{"compound": "Si2Te3 (silicon telluride)", "space_group": "P-31m, trigonal", "method": "r2SCAN+rVV10", "total magnetic moment per atom [μB per atom]": 0.00}